Simulation summary

H2 adsorbed on (CH3)3CN-precovered Mo(321) with 3.0 (CH3)3CN per nm², 1.67 nm² cell; rev-vdW-DF2 (remark: this method missed its lab check on clean surfaces; the layer rearranges into a higher form than its reference, and a lower one may exist; an adsorbed state may be short-lived; it may split as it lands; the layer has a lower arrangement that the search missed; the search may have missed a lower arrangement of the layer; the clean surface's cell may differ in width); adsorption energy difference from the bare surface (positive if weaker): 0.25 eV
Rh(MeCp)(chd) adsorbed on Rh(211) precovered with 7.9 NH per nm², 1.78 nm² cell, chd: 1,3-cyclohexadiene; RPBE//rev-vdW-DF2 (remark: the same calculation in rev-vdW-DF2 missed its lab check on clean surfaces; an adsorbate's ring lies on the surface, and has nearly left its metal; it binds differently on the clean surface); adsorption energy difference from the bare surface (positive if weaker): 0.46 eV